{"formula": "YRu4Ge2", "sg": "P42/mnm", "xc": "r2SCAN", "heat of formation [eV per atom]": -0.4}
{"formula": "fluorite-type NiSi2", "case": "(111) face, slab: large", "xc": "learned potential, on a structure that it relaxed and DFT didn't", "machine-learning force field (MLFF) adsorption energy ΔE_ads of H at a geometry relaxed only with the MLFF [eV]": -0.29, "ML-potential ΔE_ads(CO) on the ML-relaxed, not DFT-relaxed, structure [eV]": -0.10, "E_ads(H) − E_ads(CO) (ML potential energies and geometry, not DFT-relaxed) [eV]": -0.19}
{"formula": "Mn3Co4Al", "sg": "I4/mmm", "case": "(114) face", "xc": "r2SCAN", "workfunction [eV]": 4.5}
{"formula": "calcite-type SrCO3", "case": "element: O, temperature: 1200, vacancies: 2", "xc": "PET-MAD corrected by r2SCAN+U, by classical dynamics", "log₁₀ of the oxygen self-diffusion coefficient (or its upper limit) from molecular dynamics with a DFT-corrected interatomic potential at 1200 K with 2% of O sites vacant [cm²/s]": -6.41, "O diffusion activation energy E_a (2% of O sites vacant, MD with a DFT-corrected MLIP) [eV]": 0.19}
{"formula": "Cs3MoO5", "sg": "Ibam", "xc": "r2SCAN+U", "bulk modulus [GPa]": 24}
{"formula": "Ni9Ir2Zn", "sg": "P-3m1", "xc": "r2SCAN", "elastic shear modulus [GPa]": 101, "elastic modulus (E) [GPa]": 263}
{"formula": "Ba3Mo2O9", "sg": "R-3c", "xc": "r2SCAN+U", "remark": "without LO-TO splitting", "highest optical phonon frequency at Γ [cm⁻¹]": 845}
{"formula": "Pt2ZrIn", "sg": "P63/mmc", "xc": "r2SCAN", "net spin moment [μB/atom]": 0.0}
{"formula": "MgCd2TeSe2", "sg": "Cmc21", "xc": "the study of doping limits (r2SCAN+rVV10, against HSE06's band edges)", "p-type doping limit above the VBM [eV]": 0.02, "n-type dopability limit below the conduction-band minimum (CBM) [eV]": -0.23, "larger of the n-type and p-type doping limits [eV]": 0.02}
{"formula": "Re2O5", "sg": "C2/c", "case": "no spin", "xc": "r2SCAN", "heat of formation [eV per atom]": -1.7}
{"formula": "Ca7CuMg16F48", "sg": "C2/m", "xc": "r2SCAN0", "remark": "the magnetic order is undecided", "site magnetic moment (max.) [Bohr magnetons]": 0.88, "volume magnetization μ_0M [T]": 0.01}
{"formula": "Rb4NaVWO4F8", "sg": "Cm", "xc": "r2SCAN+rVV10", "hole polaron level above the VBM [eV]": 2.72, "self-trapping energy E_ST of a hole [eV]": 1.15}
{"formula": "GdGaTiO5", "sg": "Pbam", "xc": "r2SCAN+U", "remark": "the magnetic order is undecided", "net spin moment [μB/atom]": 0.0}
{"formula": "SmNiGe", "sg": "Pnma", "case": "non-spin-polarized", "xc": "r2SCAN", "V/N [A^3/atom]": 18}
{"formula": "Cs2Sn2S3", "sg": "P63/mmc", "xc": "r2SCAN+rVV10", "heat of formation [eV per atom]": -0.9}
{"formula": "Ta2ReFeAl2", "sg": "Cmcm", "case": "(101) face", "xc": "r2SCAN", "workfunction [eV]": 4.4}